First-principles data

According to G0W0 with spin-orbit coupling, CaBiO2Br in Cmcm has a calculated energy band gap of 4.81 eV.
At the r²SCAN level, Sn2Mo3Ti3B in P-62m shows a calculated energy band gap of 0.00 eV.